Simulation summary

Crystal; Case; Functional; Remark; E_B(Ti 2p3/2) − E_B(substrate Ti 2p3/2) [eV]; Initial-state component of the Ti 2p3/2 binding energy shift with respect to the substrate line [eV]; Final-state contribution to the Ti 2p3/2 core-level shift relative to the substrate peak [eV]
(001)-oriented anatase TiO₂ after surface hydroxylation (4.7 × 10¹⁴ terminal OH groups/cm²); "Ti atom (in HI2OTi; bonded to O and 2 I, and to 2 O of the surface) of the adsorbed product of the step O-TiI3* + H2O → O-TiI2(OH)* + HI (earlier: TiI4 binds at O-H and loses I as HI), coverage 0.78 per nm²"; r2SCAN ΔSCF on r2SCAN+rVV10 geometries; "its lab check passed, but had no case like this; the real surface's full reconstruction is left out; the product may have lower forms; less sure for a transition metal in a compound"; -0.83; -0.68; -0.15
TiN(111) with a complete NH monolayer at the would-be N positions; "surface Ti atom (bonded to 3 N, and to 2 F of the adsorbate; 1.0 Å above the adsorbate-free surface's top heavy atom) beside reacted F2 (split into 2 × F (on Ti)), coverage 1.08 per nm²"; r2SCAN ΔSCF on r2SCAN+rVV10 geometries; "its lab check passed, but had no case like this; an idealized termination; other products may be lower"; 1.56; 0.90; 0.66